{"compound": "triclinic Cu₂MgO₈P₂", "space_group": "P1, #1", "method": "DFT-r2SCAN", "C24 [GPa]": 15.0, "C25 [GPa]": 9.8, "C26 [GPa]": -19.1, "C34 [GPa]": 35.5, "C35 [GPa]": 19.5, "C36 [GPa]": -3.3}
{"compound": "monoclinic S₇Sc₅", "space_group": "C2/m, #12", "method": "DFT-r2SCAN", "C11 [GPa]": 155, "C12 [GPa]": 54.0, "C13 [GPa]": 59.7, "C22 [GPa]": 181, "C23 [GPa]": 45.1, "C33 [GPa]": 158}